Calculated properties

Ta4Nb3Mn (space group P4/mmm) was studied in r²SCAN, where its optical absorption per unit volume of a small spherical particle in water between 400 and 700 nm equals 13 μm²/μm³ and its optical absorption per unit volume of a small spherical particle in water between 700 and 1350 nm equals 4.5 μm²/μm³.
Within r²SCAN, Y5CSe4 (space group I4/m) is found to have an optical absorption per unit volume of a small spherical particle in water between 400 and 700 nm of 15 μm²/μm³ and an optical absorption per unit volume of a small spherical particle in water between 700 and 1350 nm of 25 μm²/μm³.
Within r²SCAN, Zr4BiAsP2 (space group P-6m2) is found to have an optical absorption per unit volume of a small spherical particle in water between 400 and 700 nm of 14 μm²/μm³ and an optical absorption per unit volume of a small spherical particle in water between 700 and 1350 nm of 5.5 μm²/μm³.
Within r²SCAN, Sc2RuIn3 (space group P63/mmc) is found to have an optical absorption per unit volume of a small spherical particle in water between 400 and 700 nm of 16 μm²/μm³ and an optical absorption per unit volume of a small spherical particle in water between 700 and 1350 nm of 4.3 μm²/μm³.
MoAlSi (space group P3212) was studied in r²SCAN, where its optical absorption per unit volume of a small spherical particle in water between 400 and 700 nm equals 7.8 μm²/μm³ and its optical absorption per unit volume of a small spherical particle in water between 700 and 1350 nm equals 4.2 μm²/μm³.
Ta2NbS6 (space group C2/m) was studied in r²SCAN+rVV10, where its optical absorption per unit volume of a small spherical particle in water between 400 and 700 nm equals 24 μm²/μm³ and its optical absorption per unit volume of a small spherical particle in water between 700 and 1350 nm equals 4.7 μm²/μm³.
Within r²SCAN, SrAg4Sb2 (space group R-3m) is found to have an optical absorption per unit volume of a small spherical particle in water between 400 and 700 nm of 12 μm²/μm³ and an optical absorption per unit volume of a small spherical particle in water between 700 and 1350 nm of 1.6 μm²/μm³.
KAgPb2 (space group Cmcm) was studied in r²SCAN, where its optical absorption per unit volume of a small spherical particle in water between 400 and 700 nm equals 14 μm²/μm³ and its optical absorption per unit volume of a small spherical particle in water between 700 and 1350 nm equals 5.1 μm²/μm³.
Within r²SCAN, Ba4SnP (space group P4/mmm) is found to have an optical absorption per unit volume of a small spherical particle in water between 400 and 700 nm of 13 μm²/μm³ and an optical absorption per unit volume of a small spherical particle in water between 700 and 1350 nm of 4.4 μm²/μm³.
Within r²SCAN, K2Mg5Sn3 (space group I4/mmm) is found to have an optical absorption per unit volume of a small spherical particle in water between 400 and 700 nm of 8.0 μm²/μm³ and an optical absorption per unit volume of a small spherical particle in water between 700 and 1350 nm of 1.8 μm²/μm³.
Within r²SCAN, La2Rh3PdSi4 (space group P-4m2) is found to have an optical absorption per unit volume of a small spherical particle in water between 400 and 700 nm of 22 μm²/μm³ and an optical absorption per unit volume of a small spherical particle in water between 700 and 1350 nm of 6.6 μm²/μm³.
Within r²SCAN, Pd4Cu4Zn (space group I4/mmm) is found to have an optical absorption per unit volume of a small spherical particle in water between 400 and 700 nm of 21 μm²/μm³ and an optical absorption per unit volume of a small spherical particle in water between 700 and 1350 nm of 5.0 μm²/μm³.
TaNb2Rh (space group Ama2) was studied in r²SCAN, where its optical absorption per unit volume of a small spherical particle in water between 400 and 700 nm equals 9.2 μm²/μm³ and its optical absorption per unit volume of a small spherical particle in water between 700 and 1350 nm equals 2.7 μm²/μm³.
Within r²SCAN, YZrCu2 (space group P4/mmm) is found to have an optical absorption per unit volume of a small spherical particle in water between 400 and 700 nm of 22 μm²/μm³ and an optical absorption per unit volume of a small spherical particle in water between 700 and 1350 nm of 7.3 μm²/μm³.
Within r²SCAN, NbMnB (space group P-62m) is found to have an optical absorption per unit volume of a small spherical particle in water between 400 and 700 nm of 6.8 μm²/μm³ and an optical absorption per unit volume of a small spherical particle in water between 700 and 1350 nm of 2.0 μm²/μm³.
Ag3In2Sn2 (space group C2/m) was studied in r²SCAN, where its optical absorption per unit volume of a small spherical particle in water between 400 and 700 nm equals 12 μm²/μm³ and its optical absorption per unit volume of a small spherical particle in water between 700 and 1350 nm equals 2.6 μm²/μm³.
Ti6FeGa2 (space group P-62m) was studied in r²SCAN, where its optical absorption per unit volume of a small spherical particle in water between 400 and 700 nm equals 12 μm²/μm³ and its optical absorption per unit volume of a small spherical particle in water between 700 and 1350 nm equals 5.2 μm²/μm³.
Within r²SCAN, SrAgSn2 (space group Cmcm) is found to have an optical absorption per unit volume of a small spherical particle in water between 400 and 700 nm of 19 μm²/μm³ and an optical absorption per unit volume of a small spherical particle in water between 700 and 1350 nm of 7.0 μm²/μm³.
Sc3Cu2Ga3 (space group Cmcm) was studied in r²SCAN, where its optical absorption per unit volume of a small spherical particle in water between 400 and 700 nm equals 21 μm²/μm³ and its optical absorption per unit volume of a small spherical particle in water between 700 and 1350 nm equals 5.9 μm²/μm³.
La2Cu5Ga (space group Cmcm) was studied in r²SCAN, where its optical absorption per unit volume of a small spherical particle in water between 400 and 700 nm equals 21 μm²/μm³ and its optical absorption per unit volume of a small spherical particle in water between 700 and 1350 nm equals 4.5 μm²/μm³.
Within r²SCAN, Zr12PtIn3 (space group P4/mmm) is found to have an optical absorption per unit volume of a small spherical particle in water between 400 and 700 nm of 17 μm²/μm³ and an optical absorption per unit volume of a small spherical particle in water between 700 and 1350 nm of 4.1 μm²/μm³.
Within r²SCAN, YPt9In2 (space group P4/mmm) is found to have an optical absorption per unit volume of a small spherical particle in water between 400 and 700 nm of 11 μm²/μm³ and an optical absorption per unit volume of a small spherical particle in water between 700 and 1350 nm of 4.4 μm²/μm³.
LaAu3Ga4 (space group P4/mmm) was studied in r²SCAN, where its optical absorption per unit volume of a small spherical particle in water between 400 and 700 nm equals 16 μm²/μm³ and its optical absorption per unit volume of a small spherical particle in water between 700 and 1350 nm equals 5.2 μm²/μm³.
Within r²SCAN, In3Ga3Sn (space group R-3) is found to have an optical absorption per unit volume of a small spherical particle in water between 400 and 700 nm of 4.2 μm²/μm³ and an optical absorption per unit volume of a small spherical particle in water between 700 and 1350 nm of 1.2 μm²/μm³.
Y3HgCd3Ga2 (space group P-62m) was studied in r²SCAN, where its optical absorption per unit volume of a small spherical particle in water between 400 and 700 nm equals 13 μm²/μm³ and its optical absorption per unit volume of a small spherical particle in water between 700 and 1350 nm equals 5.2 μm²/μm³.
Y6Si2PSe3 (space group C2/m) was studied in r²SCAN, where its optical absorption per unit volume of a small spherical particle in water between 400 and 700 nm equals 15 μm²/μm³ and its optical absorption per unit volume of a small spherical particle in water between 700 and 1350 nm equals 6.1 μm²/μm³.
CaPd4Zn2Al (space group R-3m) was studied in r²SCAN, where its optical absorption per unit volume of a small spherical particle in water between 400 and 700 nm equals 31 μm²/μm³ and its optical absorption per unit volume of a small spherical particle in water between 700 and 1350 nm equals 4.7 μm²/μm³.
Within r²SCAN, Zr6IrC4 (space group Cmcm) is found to have an optical absorption per unit volume of a small spherical particle in water between 400 and 700 nm of 15 μm²/μm³ and an optical absorption per unit volume of a small spherical particle in water between 700 and 1350 nm of 5.6 μm²/μm³.
Within r²SCAN, CuAgZn (space group P4/nmm) is found to have an optical absorption per unit volume of a small spherical particle in water between 400 and 700 nm of 35 μm²/μm³ and an optical absorption per unit volume of a small spherical particle in water between 700 and 1350 nm of 0.87 μm²/μm³.
Within r²SCAN, Sc2Ni2Zn3 (space group C2/m) is found to have an optical absorption per unit volume of a small spherical particle in water between 400 and 700 nm of 18 μm²/μm³ and an optical absorption per unit volume of a small spherical particle in water between 700 and 1350 nm of 5.1 μm²/μm³.
Ti2RhPt5 (space group Pbam) was studied in r²SCAN, where its optical absorption per unit volume of a small spherical particle in water between 400 and 700 nm equals 5.9 μm²/μm³ and its optical absorption per unit volume of a small spherical particle in water between 700 and 1350 nm equals 2.6 μm²/μm³.
Within r²SCAN, Sc7Ir2Se2 (space group Imm2) is found to have an optical absorption per unit volume of a small spherical particle in water between 400 and 700 nm of 16 μm²/μm³ and an optical absorption per unit volume of a small spherical particle in water between 700 and 1350 nm of 6.3 μm²/μm³.